Computed values

When the loss of Br⁻ from CHFBr on gas-phase electron attachment to leave neutral CHF is calculated with CCSD(T)//ωB97X-D3(BJ) (remark: not checked against measurements), the thermochemical threshold energy at 0 K is -0.59 eV. We ran HSE06 hybrid DFT on the point defect Zr_{i} in m-zirconia (charge +1, spin 1/2, about C1 symmetry, nucleus: O with 4 Zr at 2.13 to 2.28 Å, 3.41 Å from the atom with the most spin) and found that its isotropic ¹⁷O hyperfine coupling a is -8.26 MHz, its axial ¹⁷O hyperfine coupling b (A∥ = a + 2b) is -2.60 MHz, its quadrupole coupling eQVzz/h of ¹⁷O is -0.91 MHz, its field-gradient asymmetry η is 0.16, its net spin on the atom (in its Voronoi cell) is 0.039 electrons and its net s spin on the atom (in its PAW sphere) is 0.001 electrons. We ran PBE0-D3(BJ)//ωB97X-D3(BJ) on the gas-phase dissociative ionization e⁻ + SiF3(NHMe) → SiF3⁺ + NHMe + 2 e⁻ (remark: not checked against measurements) and found that its thermochemical threshold energy at 0 K is 13.83 eV. We ran ωB97X-D3(BJ) on the post-reaction complex for the gas-phase ligand metathesis Hf(CH3O)4 + AlH3 → HfH(CH3O)3 + AlH2(CH3O) (singlet state) and found that its Hf-O distance (bond that the reaction breaks) is 2.17 Å, its Hf-O Mayer bond order (bond that the reaction breaks) is 0.46, its Al-H distance (bond that the reaction breaks) is 4.05 Å, its Al-H Mayer bond order (bond that the reaction breaks) is 0.00, its Hf-H distance (bond that the reaction forms) is 1.85 Å and its Hf-H Mayer bond order (bond that the reaction forms) is 0.98. When the aqueous cleavage of the Hf-N bond of Hf(NH2)3-NHHf(NH2)3 (a cluster model of a nitrogen-rich nitride of Hf) by H2O2 (keeping its O-O bond) (3 further explicit waters, etchant at 1 mol/L, an alternative to the lowest path found, a path on which the metal first binds the new group) is calculated with r2SCAN-D4/SMD//B3LYP-D4 (remark: this method missed its lab check; the metal has fewer neighbors than in many solids, so may react far more easily than its film; the metal may hold too few waters; ωB97M-V's barriers on metals are below measured ones; forms with a further bridge, which can be much lower, were left out), the Gibbs energy barrier at 25 °C (largest rise from the reactants or any minimum reached first) is 53.2 kJ/mol. When the point defect Cu_{i} in alpha-quartz silica (charge 0, spin 1/2, about C2 symmetry, nucleus: Cu with 2 O at 2.15 to 2.16 Å and 1 Si at 2.33 Å, part of the defect and with the most spin) is calculated with r2SCAN on HSE06 geometries (remark: transition-metal guests' couplings missed their lab check; this charge is never the stable one; the orbital term is left out, and may be large), the axial ⁶³Cu hyperfine coupling b (A∥ = a + 2b) is 23.0 MHz. We ran LC-ωPBE-D3(BJ)/SMD//B3LYP-D4 on the aqueous cleavage of the In-O bond of In(OH)2(H2O)-OSn(OH)3 (a cluster model of an oxide of In, Ga, Zn or Sn, such as IGZO or ITO) by OH⁻ (explicit solvation by 3 extra waters, 1 molar etchant, hydrolytic mechanism) (remark: this method missed its lab check; the change with temperature is unreliable; the metal has fewer neighbors than in many solids, so may react far more easily than its film; the metal may hold too few waters; ωB97M-V's barriers on metals are below measured ones; forms with a further bridge, which can be much lower, were left out) and found that its log10 of the Eyring rate per bond in s⁻¹ (80 °C, 1 mol/L of etchant) is 7.3. We ran optB88-vdW//PBE0-D3(BJ) on the gas-phase reaction Mo(N(CH3)2)4 → Mo(CH3NCH2)(N(CH3)2)2 + HN(CH3)2 (remark: not checked against measurements) and found that its reaction enthalpy at 298 K is 164.0 kJ/mol. When the Cs–Tl pair (neutral atoms, isolated) (lowest-energy state found, zero impact parameter, as a function of c.m. collision energy) is calculated with scalar-relativistic CCSD(T) (remark: not checked against measurements), the distance of closest approach (at 300 eV) is 1.059 Å, the distance of closest approach (at 1000 eV) is 0.792 Å and the distance of closest approach (at 3000 eV) is 0.580 Å. We ran r2SCAN meta-GGA on H trapped at a vacancy of Ni in NiAl (Pm-3m) (H next to 1 Ni) and found that its Bader charge of H is -0.68 e and its Bader volume of H is 6.1 Å³. We ran ωB97X-D3(BJ) on gaseous SiCpMe2⁺ (singlet, cation of: (cyclopentadienyl)dimethylsilicon) and found that its shortest Si-C distance (center to ligand) is 1.835 Å, its longest Si-C distance (center to ligand) is 3.064 Å, its C-Si-C angle is 117 degrees, its smallest C-Si-Cp angle is 100 degrees and its largest C-Si-Cp angle is 143 degrees. We ran transition-state theory on rev-vdW-DF2//r2SCAN+rVV10 on the reaction HfCl4 → HfCl3* + Cl* (dissociative adsorption) on clean (110) surface of InP (surface supercell of 1.47 nm²) (remark: r2SCAN+rVV10 missed its lab check on barriers) and found that its log10 of the rate constant of crossing the barrier in s⁻¹ (from the adsorbed state, 100 °C) is 6.3, its log10 of the rate constant of crossing the barrier in s⁻¹ (from the adsorbed state, 200 °C) is 7.6, its log10 of the rate constant of crossing the barrier in s⁻¹ (from the adsorbed state, 300 °C) is 8.5 and its log10 of the rate constant of crossing the barrier in s⁻¹ (from the adsorbed state, 400 °C) is 9.1. When an ordered monolayer of the phosphonic acid C6H7O3P (R-PO(OH)2 → RPO3* + H2, R = phenyl) on bare Mo(110) surface (4.09 molecules/nm², 2 per cell) is calculated with BEEF-vdW on rev-vdW-DF2 geometries (remark: this kind of calculation missed its lab check; such changes were mostly too negative), the change in work function on coating is -1.49 eV. We ran transition-state theory on optB88-vdW//r2SCAN+rVV10 on the reaction Ru(C6H6)(chd) → Ru(chd)* + C6H6* (Ru(C6H6)(chd) = (benzene)(1,3-cyclohexadiene)ruthenium) at a full inhibitor layer of butanethiol (bound by BuSH → C4H9S* + ½ H2; 5.7 per nm²), less one molecule per cell, on bare Ru(0001) (1.57 nm² cell, gas at 10 Pa) (remark: not checked against measurements; a structure isn't fully relaxed; an upper limit; from a constrained structure, not a true saddle; the final products' energy is unknown; the true top may be higher; with estimated vibrations) and found that its log10 of the net rate per site in s⁻¹, ignoring competing reactions (150 °C) is -15.2, its log10 of the net rate per site in s⁻¹, ignoring competing reactions (250 °C) is -12.7 and its log10 of the net rate per site in s⁻¹, ignoring competing reactions (350 °C) is -10.9. When the etch step (*Si)SiCl3 + HCl(g) → *SiH + SiCl4(g) (HCl breaking the last Si-Si back bond) on Si(111) terminated with one H per outermost Si atom (cell area 1.15 nm²) is calculated with transition-state theory on rev-vdW-DF2//r2SCAN+rVV10 (remark: r2SCAN+rVV10 missed its lab check on barriers), the log10 of the rate of crossing the barrier in s⁻¹ (from the gas at 1 Torr, per free site, 25 °C) is -27.9, the log10 of the rate of crossing the barrier in s⁻¹ (from the gas at 1 Torr, per free site, 250 °C) is -14.8, the log10 of the rate of crossing the barrier in s⁻¹ (from the gas at 1 Torr, per free site, 600 °C) is -7.7, the log10 of the rate constant of crossing the barrier in s⁻¹ (from the adsorbed state, 25 °C) is -21.7 and the log10 of the rate constant of crossing the barrier in s⁻¹ (from the adsorbed state, 250 °C) is -7.6. When a vacuum-separated Hf0.5Zr0.5O2 (001) slab containing 6 cation planes and constructed from the non-centrosymmetric orthorhombic structure (space group Pca2_1) (polar axis c, Hf and Zr in alternate planes, at +1.5% biaxial strain, with 1 × (OH⁻ added on the positive face and H⁺ added on the negative face) per 27 Å² cell) is calculated with r2SCAN+rVV10 (remark: not checked against measurements; sensitive to the arrangement of H; the k-mesh can miss a band edge), the electron affinity (from the bulk band edge, polarization's positive face) is 2.34 eV and the electron affinity (from the bulk band edge, polarization's negative face) is 1.99 eV. We ran PBEsol ΔSCF on r2SCAN geometries on a Ta atom (bonded to 2 O at 2.07 to 2.11 Å, 4 N at 2.12 to 2.52 Å and 1 Ta at 2.78 Å; bonded to the added O; in the electrode's outer plane) at O on N's site (in the electrode's outer plane) in a stack of monoclinic HfO2(001) between TaN(001) electrodes (remark: atoms' shifts narrowly missed their lab check; one small model of the interface; the stack has a lower, rebuilt form) and found that its core-level Ta 4f binding-energy shift (relative to the same atom without the defect) is 0.14 eV, its initial-state part of the Ta 4f shift (relative to the same atom without the defect) is 0.29 eV and its final-state (screening) part of the Ta 4f shift (relative to the same atom without the defect) is -0.15 eV. When the antipolar Pbca phase of HfO2 with 6.25% cation-site Nb and 3.12% anion-site N substitution (zero external stress, random alloy modelled by one Hf30Nb2O62N2 SQS) is calculated with r2SCAN+rVV10, the mean Bader charge of Nb is 2.74 e, the mean Bader charge of Hf is 2.73 e, the mean Bader charge of N is -1.54 e and the mean Bader charge of O is -1.36 e. When an ordered monolayer of the thiol C18H38S (R-SH → RS* + H*, R = octadecyl, H* on a surface anion) on bare wurtzite ZnO(10-10) (3.98 molecules per nm², 2 per cell) is calculated with optB88-vdW on rev-vdW-DF2 geometries (remark: not checked against measurements), the reaction energy per molecule (from the uncoated surface and the gas, negative if favourable) is -3.98 eV. We ran transition-state theory on rev-vdW-DF2//r2SCAN+rVV10 on the reaction N-WCl4* + NH3 → N-WCl3(NH2)* + HCl (co-reactant's ligand exchange; following N-H* + WCl5 → N-WCl4* + HCl; the grafted W is bonded to one N of the surface; one surface proton has also moved) on β-Si3N4(0001) bearing 6.0 NH2 groups and 6.0 NH groups per nm² (surface supercell of 1.50 nm²) (remark: r2SCAN+rVV10 missed its lab check on barriers; the products lie above the transition state) and found that its log10 of the rate of crossing the barrier in s⁻¹ (from the gas at 1 Torr, per free site, 100 °C) is -2.3, its log10 of the rate of crossing the barrier in s⁻¹ (from the gas at 1 Torr, per free site, 200 °C) is -1.5, its log10 of the rate of crossing the barrier in s⁻¹ (from the gas at 1 Torr, per free site, 300 °C) is -0.9, its log10 of the rate of crossing the barrier in s⁻¹ (from the gas at 1 Torr, per free site, 400 °C) is -0.5, its log10 of the rate constant of crossing the barrier in s⁻¹ (from the adsorbed state, 100 °C) is -2.3 and its log10 of the rate constant of crossing the barrier in s⁻¹ (from the adsorbed state, 200 °C) is 0.8. When layered hexagonal (held flat) Al0.67Sc0.33N with Mg on 2.08% of the cation sites and O on 2.08% of the anion sites (stress-free, one quasi-random Al31Sc16MgN47O cell) is calculated with DFT (PBEsol) (remark: not checked against measurements), the energy relative to the wurtzite phase is 37.6 meV per formula unit. When the point defect Na_{In} in bixbyite indium oxide (charge -1, spin 1/2, on the In site with 6 O at a mean 2.18 Å, about C1 symmetry, nucleus: In with 6 O at 2.12 to 2.22 Å, 2.16 Å from the atom with the most spin) is calculated with DD-PBE0 on HSE06 geometries (remark: this charge is never the stable one; the isotropic part lacks core polarization), the isotropic ¹¹⁵In hyperfine coupling a is -106 MHz and the axial ¹¹⁵In hyperfine coupling b (A∥ = a + 2b) is -2.27 MHz. When gaseous ICN (name: cyanogen iodide) is calculated with binary-encounter-Bethe (BEB) theory on Hartree-Fock orbitals with an ωB97M-V threshold (remark: not checked against measurements), the total electron-impact ionization cross section at 100 eV is 7.23 Å², the total electron-impact ionization cross section at 200 eV is 5.60 Å², the total electron-impact ionization cross section at 500 eV is 3.23 Å² and the total electron-impact ionization cross section at 1000 eV is 1.94 Å². When sodium interstitial in amorphous Ta50C25N25 (initial guess: largest voids, structure relaxed, mean across sites) is calculated with PBEsol on r2SCAN geometries (remark: the same calculation in r2SCAN missed its lab check; a learned potential made the glass; some hops end in hardly any well; the glass settled further at some sites; other atoms move most in some hops; single hops understate the barrier to diffusion), the barrier of the easiest single hop is 1.79 eV and the solution energy at the easiest hop's saddle (against bulk Na) is 3.09 eV. We ran r2SCAN-D4/SMD//B3LYP-D4 on the HF-promoted aqueous hydrolysis of SiH3-Br at the Si-Br bond (3 extra explicit H2O, [etchant] = 1 M, associative pathway) (remark: this method missed its lab check) and found that its Gibbs energy of the reactant complex relative to the separated reactants (25 °C) is 28.9 kJ/mol, its Gibbs energy of the intermediate relative to the separated reactants (adduct, 25 °C) is 11.6 kJ/mol, its Gibbs energy of the second transition state relative to the separated reactants (Si-Br breaks and 2 H transfers, 25 °C) is 10.1 kJ/mol and its Gibbs energy of the product complex relative to the separated reactants (25 °C) is -18.3 kJ/mol. We ran RPBE on C (Fd-3m) (in shear on (111) along [-1-12], other stresses relaxed) and found that its true shear stress (at 1.4% shear strain) is 6.84 GPa, its true shear stress (at 3.5% shear strain) is 17.3 GPa, its true shear stress (at 7% shear strain) is 35.4 GPa, its true shear stress (at 10.5% shear strain) is 53.7 GPa, its true shear stress (at 14% shear strain) is 72.0 GPa and its true shear stress (at 17.5% shear strain) is 89.6 GPa. We ran r2SCAN+rVV10 on MoO2Cl2 adsorbed on a full inhibitor layer of butanethiol (bound by BuSH → C4H9S* + H*; 5.1 per nm²), less one molecule per cell, on bare C54 TiSi2(001) surface (supercell area of 1.57 nm²) (remark: the slab has a lower form) and found that its shortest distance from the molecule's Mo to an inhibitor's S is 2.57 Å, its shortest distance from the molecule's O to the surface's Ti is 2.04 Å, its shortest distance from the molecule's O to the surface's Si is 1.64 Å, its height of the precursor's Mo above the undisturbed layer's top heavy atom is -3.7 Å and its net Bader charge of the adsorbed molecule is -1.44 e. When a Zn atom (neighbours O at 1.88, 1.94 and 1.95 Å; nearest metal Zn at 2.82 Å; 2.14 Å from the defect) at an O vacancy (charge +1; the missing O was bonded to 4 Zn; nearest metals Zn at 1.9 Å, Zn at 1.9 Å, Zn at 2.1 Å, Zn at 2.8 Å and Ga at 3.3 Å) in amorphous Ga-Zn oxide (Ga:Zn = 1:1) is calculated with r2SCAN meta-GGA (remark: not checked against measurements; a learned potential made the glass; the isotropic part lacks core polarization; this form is never the stable one in HSE06), the isotropic ⁶⁷Zn hyperfine coupling is 18.2 MHz, the principal ⁶⁷Zn hyperfine value (smallest in size) is 14.6 MHz, the principal ⁶⁷Zn hyperfine value (middle in size) is 17.8 MHz and the principal ⁶⁷Zn hyperfine value (largest in size) is 22.3 MHz. When SiCl4* -> SiCl3* + Cl* on δ-Ni2Si(100) with Ni termination, in the b < a < c setting is calculated with rev-vdW-DF2 (remark: not checked against measurements), the reaction energy (each species adsorbed separately) is -1.15 eV. We ran optB88-vdW//rev-vdW-DF2 on ring opening of adsorbed cyclo[C(CCH)CCCHCH] to CHCC(C)CHCHC* on Ir(211) (remark: not checked against measurements) and found that its reaction energy (each species adsorbed separately) is -0.42 eV. When tetrakis(dimethylamido)hafnium adsorbed on a full inhibitor layer of iodoethane (bound by EtI → C2H4* + I* + ½ H2; 2.7 per nm²) on clean W(110) surface (supercell area of 1.48 nm²) is calculated with optB88-vdW//r2SCAN+rVV10 (remark: not checked against measurements), the molecular adsorption energy (negative if bound) is -0.95 eV. When wurtzite-structure GaN containing 25 at.% zinc and 25 at.% zirconium relative to total cations (zero stress, single Ga24Zn12Zr12N48 SQS, lowest-energy unconstrained switching path found, 48 f.u. reversed) is calculated with DFT-LDA (remark: not checked against measurements), the switching barrier is 70.4 meV per formula unit.